Computed values

amorphous-phase ZrO2, reaction Zr-O + HBr → Zr-Br + H-O of one molecule with one Zr-O bond, site: 2.38 Å Zr–O bond (typical), attacked Zr CN 6 (O), leaving O with 4 Zr neighbours at 86°, 92° and 92° to the bond, empty glass before the molecule comes by r²SCAN+rVV10 (remark: a learned potential made the glass) -> net atomic charge on the attacked Zr (Bader) 2.60 e, Bader charge q(O) of the leaving atom -1.36 e